According to transition-state theory on optB88-vdW//r2SCAN+rVV10 (no better than guessing on published processes), the initial uptake of bis(cyclopentadienyl)dihydridomolybdenum after the inhibitor acetic acid (100 Pa; a full layer wherever it stays) on bare TiN(100) versus amorphous Al2O3 with 7.2 OH per nm² (precursor at 10 Pa) (remark: r2SCAN+rVV10 missed its lab check on sticking probabilities; first steps on ideal surfaces, not a film's selectivity; one patch of a glass that a learned potential made; the limits are for a further step that takes 1 s or no time; the slab has a lower form; this approach missed its lab check on selectivity; uptake on Al2O3 is rough; uptake on TiN(100) is rough) has a lower bound on log₁₀(r_TiN(100)/r_Al2O3) at 250 °C of -2.8, a lower bound on log₁₀(r_TiN(100)/r_Al2O3) at 350 °C of -4.6, an upper limit of lg(R_TiN(100)/R_Al2O3) at T = 250 °C of -0.7 and an upper limit of lg(R_TiN(100)/R_Al2O3) at T = 350 °C of 1.0.